formula; space group; system; method; result
rhombohedral germanium telluride; -; -; PET-MAD-S 1.6 (machine-learned potential); lowest optical phonon at the zone centre (negative if imaginary) 111.9 cm⁻¹
W3SiC4; P-43m; on the lattice of Sn3SiC4; DFT (LDA); calculated band gap 0.00 eV